Computed values

formula & symmetry & theory & remark & formation energy [eV per atom] \\
\hline
In$_{2}$AlGaTe$_{2}$Se$_{2}$ & P1, no. 1 & LDA & doubtful: it includes the strain energy of another functional's geometry & -0.36 \\